| Formula | Symmetry | Method | Result |
|---|---|---|---|
| Nb6 Pt1 V1 | No. 200 | r2SCAN | distance between nearest niobium atoms 2.57 Å; distance between the nearest niobium and vanadium atoms 2.89 Å; distance between the nearest niobium and platinum atoms 2.90 Å |
| Y4NiCu3 | Pmm2 | r2SCAN | distance between nearest copper atoms 2.63 Å; distance between the nearest nickel and copper atoms 2.64 Å; distance between the nearest yttrium and nickel atoms 2.80 Å; distance between the nearest yttrium and copper atoms 2.82 Å |
| Sb1 Se2 Y3 | No. 164 | r2SCAN+rVV10 | distance between the nearest yttrium and selenium atoms 2.90 Å; distance between the nearest yttrium and antimony atoms 3.02 Å |
| Cu1 Pt2 Rh1 | No. 166 | r2SCAN | distance between the nearest platinum and copper atoms 2.64 Å; distance between nearest rhodium atoms 2.72 Å |
| N3 Rb2 | No. 43 | r2SCAN+rVV10 | distance between nearest nitrogen atoms 1.18 Å; distance between the nearest rubidium and nitrogen atoms 2.96 Å |
| F1 La2 N1 Te1 | No. 119 | r2SCAN | distance between the nearest lanthanum and fluorine atoms 2.43 Å; distance between the nearest lanthanum and nitrogen atoms 2.43 Å; distance between the nearest lanthanum and tellurium atoms 3.58 Å |
| Au4 In1 Sb2 Sn1 | No. 139 | r2SCAN | distance between the nearest gold and indium atoms 2.84 Å; distance between the nearest gold and antimony atoms 2.84 Å; distance between the nearest gold and tin atoms 2.84 Å |
| Br12 Cu5 Mn1 | No. 12 | r2SCAN+U+rVV10 | distance between the nearest copper and bromine atoms 2.43 Å; distance between the nearest manganese and bromine atoms 2.59 Å |
| Al1 Bi1 S5 Sr2 | No. 36 | r2SCAN | distance between the nearest aluminum and sulfur atoms 2.21 Å; distance between the nearest bismuth and sulfur atoms 2.60 Å; distance between the nearest strontium and sulfur atoms 3.01 Å |
| Mn1 Na2 Pu1 S4 | No. 10 | r2SCAN | distance between the nearest manganese and sulfur atoms 2.62 Å; distance between the nearest plutonium and sulfur atoms 2.65 Å; distance between the nearest sodium and sulfur atoms 2.85 Å |
| NdBi | Fm-3m | r2SCAN+rVV10 | distance between the nearest neodymium and bismuth atoms 3.24 Å |
| C₅H₂F₄N₂ | No. 14 | r2SCAN+rVV10 | distance between the nearest hydrogen and nitrogen atoms 1.01 Å; distance between the nearest carbon and nitrogen atoms 1.32 Å; distance between the nearest carbon and fluorine atoms 1.33 Å |
| Cs2 Mn1 Nb1 Se4 | No. 70 | r2SCAN+rVV10 | distance between the nearest niobium and selenium atoms 2.45 Å; distance between the nearest manganese and selenium atoms 2.51 Å; distance between the nearest cesium and selenium atoms 3.66 Å |
| ScHfB4 | P6/mmm | r2SCAN | distance between nearest boron atoms 1.81 Å; distance between the nearest hafnium and boron atoms 2.51 Å; distance between the nearest scandium and boron atoms 2.53 Å |
| Li2PtCl4 | P4/mmm | r2SCAN | distance between the nearest platinum and chlorine atoms 2.30 Å; distance between the nearest lithium and chlorine atoms 2.91 Å |
| ferberite (FeWO₄) | - | r2SCAN+U | distance between the nearest tungsten and oxygen atoms 1.79 Å; distance between the nearest iron and oxygen atoms 2.08 Å |